Calculated properties

LAK on r2SCAN geometries predicts that an O atom (bonded to 1 In and 2 Ga; 3.79 Å from the defect) at interstitial H (charge +1; as a hydroxyl; nearest metals Zn at 2.2 Å, Ga at 2.4 Å, Zn at 2.6 Å, Zn at 2.7 Å and In at 2.7 Å) in amorphous InGaZnO4 (cooled at 270 K/ps) (remark: such values missed their lab check; a learned potential made the glass) has a quadrupole coupling C_Q of ¹⁷O of 3.76 MHz.

r2SCAN+rVV10 gives wurtzite Zn0.67Mg0.33O doped with Sn (4.17% of cation sites), charge-compensated by cation vacancies (4.17% of cation sites) (unstressed single-domain crystal, disorder represented by a single Zn28Mg16Sn2O48 quasirandom cell) (remark: this method missed its lab check; functionals disagree widely) a piezoelectric constant d33 of 49.1 pm/V and a piezoelectric constant d33,f of a clamped film (along c) of 19.02 pm/V.

TASK on r2SCAN+rVV10 geometries gives 2H-MoSe2 (P63/mmc) with Nb on 12.5% of the Mo sites (2.0×10²¹ cm⁻³) (bulk layered crystal, periodic array of neutral dopants, at the undoped r2SCAN+rVV10 lattice, no spin-orbit coupling) (remark: the same calculation in HSE06 missed its lab check) a computed change in the band gap (undoped host with as many holes in jellium) of 0.012 eV.

PBEsol in Quantum ESPRESSO on r2SCAN+rVV10 geometries gives a freestanding (100)-oriented tetragonal HfO2 (P42/nmc) thin film with a thickness of 4 cation layers (indices defined for lattice constants 3.6, 3.6, 5.2 Å, nothing adsorbed) (remark: not checked against measurements; the film left that phase as it relaxed, and what it became depends on the search) an excess energy per surface area (mean of both faces, relative to the crystal) of 1.169 J/m².

DFT (PBEsol) predicts that wurtzite GaN with B on 16.7% of the cation sites ((0001) film at -1% biaxial strain, one quasi-random Ga40B8N48 cell, single domain) (remark: not checked against measurements) has a piezoelectric constant e31 of -0.53 C/m², a piezoelectric constant e15 of -0.31 C/m² and a piezoelectric constant e31,f of a clamped film of -0.49 C/m².

CCSD(T)//ωB97X-D3(BJ) gives the reaction SiF2(OH)2(g) + e⁻ → SiF2(OH)⁻(g) + OH(g) (remark: not checked against measurements) a thermochemical threshold energy at 0 K of 3.95 eV.

LAK on r2SCAN geometries predicts that a Zn atom (bonded to 4 O; 3.14 Å from the defect) at an O vacancy (charge +2; the missing O was bonded to 1 Ga and 3 Zn; nearest metals Zn at 2.1 Å, Ga at 2.3 Å, Zn at 2.5 Å, Zn at 2.6 Å and Zn at 3.1 Å) in amorphous multicomponent oxide with In, Ga and Zn cations in a mole ratio of 1:3:6 (remark: such values missed their lab check; a learned potential made the glass; includes a lasting rearrangement of the glass; the sign means little, as η is near 1) has a quadrupole coupling C_Q of ⁶⁷Zn of 16.8 MHz.

rev-vdW-DF2 gives N(CH3)3 adsorbed on Rh(111) (1.01 nm² surface supercell) (remark: at best metastable in rev-vdW-DF2) a work function (4.0 per nm²) of 2.79 eV and a mean Bader charge per adsorbate (4.0 per nm²) of 0.04 e.

DFT (r2SCAN) predicts that V3Co (Pm-3n) (cell and coordinates from the r²SCAN meta-GGA) has a ballistic conductance per area (across the (001) plane) of 0.525 ×10¹⁵ S/m², a ballistic conductance per area (across the (110) plane) of 0.533 ×10¹⁵ S/m² and a ballistic conductance per area (across the (111) plane) of 0.552 ×10¹⁵ S/m².

RPBE//rev-vdW-DF2 predicts that CH3CH(CH3)OH(ads) → CH3CH(CH2)OH(ads) + H(ads) on the Co(0001) surface (remark: not checked against measurements) has a reaction energy (each species adsorbed separately) of 0.54 eV.

harmonic transition-state theory on rev-vdW-DF2 gives CH2OH* ⟶ CHOH* + H* at the Si-terminated (011) facet of IrSi (lattice constants b < a < c) (remark: this method missed its lab check on barriers) a log10 of the forward rate constant in s⁻¹ (200 °C) of 8.4, a log10 of the forward rate constant in s⁻¹ (300 °C) of 9.3, a log10 of the forward rate constant in s⁻¹ (400 °C) of 9.9 and a log10 of the backward rate constant in s⁻¹ (300 °C, per site at unit coverages) of 9.5.

transition-state theory on PBE0-D3(BJ) on r2SCAN+rVV10 geometries predicts that one HCl molecule in amorphous SiCN:H dielectric whose H atomic fraction is 21% (represented by Si46N32C26H28) (remark: not checked against measurements; the glass is a bond-switching model; for the intact gas, which may also react with the glass; may be too low, as a cell with no path isn't counted; uncertain by an order of magnitude or more; a real film may be far more permeable) has a log10 of the permeability in mol/(m s Pa) (dilute gas, 200 °C, median from one cell) of -23.6 and a log10 of the permeability in mol/(m s Pa) (dilute gas, 400 °C, median from one cell) of -21.0.